First-principles data

CuPdSn$_2$ (space group P$\bar{3}$m1, no. 164), neutral Sn$_\text{Cu}$, 36-atom supercell, elemental reference states / PBEsol / defect formation energy 1.04 eV
As$_5$In$_8$P$_3$ (space group R3m, no. 160), neutral As$_\text{P}$ (site 2 of 3), 48-atom supercell, elemental reference states / r2SCAN / defect formation energy -0.06 eV
Sn3Ge2Si3 (space group Pmm2), neutral Ge-on-Sn antisite (site 2 of 3), 32-atom cell, from the pure elements / BEEF-vdW / defect formation energy -0.16 eV
Ag$_3$Au$_4$Bi (space group Pmma, no. 51), neutral Au$_\text{Ag}$ (site 1 of 3), 32-atom supercell, elemental reference states / r2SCAN+SOC (remark: doubtful: it includes the strain energy of another functional's geometry) / defect formation energy 0.11 eV
HfSc$_2$Zn$_6$ (space group P6/mmm, no. 191), neutral Hf$_\text{Sc}$, 27-atom supercell, elemental reference states / r2SCAN+SOC / defect formation energy 0.44 eV
Cu$_2$ZnZr (space group Fm$\bar{3}$m, no. 225), neutral Zr$_\text{Zn}$, 32-atom supercell, elemental reference states / HSE06 (remark: doubtful: it includes the strain energy of another functional's geometry) / defect formation energy 2.17 eV
Ag$_3$Au$_8$Ga$_2$ (space group Cmmm, no. 65), neutral Au$_\text{i}$, 26-atom supercell, elemental reference states / r2SCAN-L (remark: doubtful: it includes the strain energy of another functional's geometry) / defect formation energy -0.13 eV
In3Ga4Sb7 (space group P1), neutral Sb vacancy (site 3 of 7), 28-atom cell, from the pure elements / PET-OMat-S+D3(BJ) (machine-learned potential) / defect formation energy 1.89 eV
Ga$_3$La$_4$Ni (space group Pmm2, no. 25), neutral V$_\text{La}$ (17-fold site), 32-atom supercell, elemental reference states / PBEsol / defect formation energy 2.67 eV
magnesium oxalate (space group P2$_1$/c, no. 14), neutral Cu$_\text{i}$, 28-atom supercell, elemental reference states / PBEsol / defect formation energy 3.40 eV
Cu$_6$MgO$_8$ (space group Fm$\bar{3}$m, no. 225), neutral Mg$_\text{i}$, 30-atom supercell, elemental reference states / mBEEF (remark: doubtful: it includes the strain energy of another functional's geometry) / defect formation energy -1.15 eV
YAlSi (space group I41md), neutral Si-on-Al antisite, 30-atom cell, from the pure elements / r2SCAN / defect formation energy 0.52 eV
Ge$_3$MoPt$_2$ (space group Pmc2$_1$, no. 26), neutral V$_\text{Ge}$ (next to 2 Ge, 2 Mo and 4 Pt), 24-atom supercell, elemental reference states / r2SCAN / defect formation energy 2.51 eV
CaPd$_6$Y (space group P$\bar{6}$m2, no. 187), neutral Ca$_\text{Y}$, 48-atom supercell, elemental reference states / PET-OMAD-S (machine-learned potential) / defect formation energy 1.61 eV
scheelite yttrium lithium fluoride, neutral Li$_\text{Y}$, 24-atom supercell, elemental reference states / r2SCAN-L (remark: doubtful: it includes the strain energy of another functional's geometry) / defect formation energy 13.02 eV
Sr2Mg4InGe3 (space group P-4m2), neutral Ge vacancy (4-fold site), 30-atom cell, from the pure elements / HSE06 (remark: doubtful: it includes the strain energy of another functional's geometry) / defect formation energy 1.19 eV
Mg$_{15}$Sc (space group P$\bar{6}$m2, no. 187), neutral V$_\text{Mg}$ (site 5 of 5), 48-atom supercell, Sc-rich conditions / PBEsol / defect formation energy 1.00 eV
CdMgSSe (space group P3m1, no. 156), neutral H$_\text{i}$, 48-atom supercell, elemental reference states / LAK (remark: doubtful: it includes the strain energy of another functional's geometry) / defect formation energy 2.27 eV
MgPd$_6$W (space group P4/mmm, no. 123), neutral V$_\text{Pd}$ (next to 2 Mg, 8 Pd and 2 W), 32-atom supercell, elemental reference states / r2SCAN+SOC (remark: doubtful: it includes the strain energy of another functional's geometry) / defect formation energy 2.03 eV
BiGe$_2$Y$_2$ (space group P4/mbm, no. 127), neutral V$_\text{Ge}$, 30-atom supercell, elemental reference states / HSE06 (remark: doubtful: it includes the strain energy of another functional's geometry) / defect formation energy 0.69 eV
GaGeSb (space group R$\bar{3}$m, no. 166), neutral Ga$_\text{Sb}$, 24-atom supercell, elemental reference states / SOGGA (remark: doubtful: it includes the strain energy of another functional's geometry) / defect formation energy 0.82 eV
Al$_3$GaN$_4$ (space group Cc, no. 9), neutral Ga$_\text{Al}$ (site 3 of 3), 32-atom supercell, elemental reference states / PET-OMat-S (machine-learned potential) / defect formation energy 1.87 eV
Ta2CrC3 (space group P-3m1), neutral Cr-on-Ta antisite (site 1 of 3), 48-atom cell, from the pure elements / r2SCAN / defect formation energy 1.77 eV
MnAu9Ag2 (space group P4/mmm), neutral H interstitial, 24-atom cell, from the pure elements / PET-OMat-S (machine-learned potential) (remark: not the ground state) / defect formation energy 0.82 eV
Ag$_7$Cu$_2$ (space group C2/m, no. 12), neutral B$_\text{i}$, 36-atom supercell, Cu-rich conditions / r2SCAN / defect formation energy 1.55 eV
Mn2O3 (space group Ia-3), neutral Mn vacancy (site 1 of 2), 40-atom cell, O-rich / PBEsol / defect formation energy -2.32 eV
K3AuSn4 (space group Pmmn), neutral Au vacancy, 32-atom cell, from the pure elements / r2SCAN+rVV10 / defect formation energy 1.27 eV
CuSe$_3$Te$_4$Y$_8$ (space group R$\bar{3}$m, no. 166), neutral V$_\text{Te}$ (site 2 of 2), 32-atom supercell, elemental reference states / TM (remark: doubtful: it includes the strain energy of another functional's geometry) / defect formation energy 3.74 eV
Pb$_5$Se$_7$Sn$_2$ (space group Immm, no. 71), neutral V$_\text{Se}$ (site 4 of 4), 28-atom supercell, elemental reference states / r2SCAN+rVV10 (remark: doubtful: it includes the strain energy of another functional's geometry) / defect formation energy 2.67 eV
Pt$_4$SSe$_5$Te$_2$ (space group P1, no. 1), neutral V$_\text{Pt}$ (site 1 of 4), 24-atom supercell, elemental reference states / HSE06 (remark: doubtful: it includes the strain energy of another functional's geometry) / defect formation energy 3.07 eV
Sn2GeSi2 (space group P1), neutral Si vacancy (site 3 of 4), 30-atom cell, from the pure elements / PBEsol (remark: doubtful) / defect formation energy 1.98 eV
GeNaP (space group P3m1, no. 156), neutral Ge$_\text{P}$, 72-atom supercell, elemental reference states / PBEsol / defect formation energy 1.16 eV